Computed values

| Formula | Symmetry | System | Method | Remark | Result | expt. |
|---|---|---|---|---|---|---|
| CuAl₅S₈ | F4̄3m | - | PET-OMat-S+D3(BJ) (machine-learned potential) | - | lowest optical phonon frequency at Γ (imaginary shown as negative) 122.1 cm-1 | - |
| SnPtSe₄ | P2/c | ε = -2.4% along [010], all other strain components zero | rev-vdW-DF2 | - | energy relative to the unstrained structure 5.835 meV atom⁻¹; longitudinal stress in uniaxial tension (+) or compression (−) -3.247 GPa | - |
| In₅AlAs₆ | Cm | - | MACE-MPA-0 (machine-learned potential) | - | mean atomic volume 29 Å^3/atom | - |
| HfSeTe | P-6m2 | - | PBE+D3(BJ) | - | DOS within ~0.2 eV of EF 0.352 states/eV per atom | - |
| high quartz (silica) | - | - | r2SCAN meta-GGA | doubtful: it includes the strain energy of another functional's geometry | energy difference ΔE with respect to the P1 phase -43.36 meV atom⁻¹ | - |
| Si₆C₅Ge | Cm | +1% equibiaxial strain in (001) | DFT (PBEsol) | - | DOS within ~0.4 eV of EF 0.099 states/eV per atom | - |
| Cd2Hg5Te7 | R3m | - | Stillinger-Weber (force field) | - | mean atomic volume 34 Å^3/atom | - |
| potassium telluride | Fm3̄m | at 3 GPa | HSE06 hybrid DFT | - | computed lowest direct bandgap 3.347 eV | - |
| lithium tantalate | P4/mbm | - | SevenNet-l3i5 (machine-learned potential) | - | energy difference ΔE with respect to the Pnma phase -18.42 meV atom⁻¹ | - |
| Al₆P₄AsSb | Cm | - | DFT (PBE) | - | directional harmonic mean hole mass ⟨1/mh*⟩⁻¹ 0.282 m0 | - |
| niobium digermanide | I4/mmm | - | DFT (PBE) | - | mean atomic volume 17 Å^3/atom | - |
| GeSi2O6 | C222 | +3% uniaxial strain along [001], other dimensions held | DFT-LDA | - | mean nearest-neighbour distance 1.632 Å; d_min(O–first shell) 1.618 Å; longest O–X distance (X = first-shell neighbor) 1.731 Å | - |
| In₆AlP₅As₂ | R3m | - | PET-OMat-S (machine-learned potential) | - | mean atomic volume 26 Å^3/atom | - |
| zinc blende cadmium sulfide | - | - | GW (G0W0@PBE) | - | computed lowest direct bandgap 1.985 eV | band gap 2.4 eV (zincblende, 300 K, direct) |
| β′-AgZn | Pm-3m | - | PBE+SOC | - | DOS within ~0.2 eV of EF 0.240 states/eV per atom; mean carrier speed at the Fermi energy 14.78 10⁵ m/s | - |
| K₃Cl₂I | P6̄m2 | at 4 GPa | HSEsol | - | computed VBM–CBM gap 4.5 eV | - |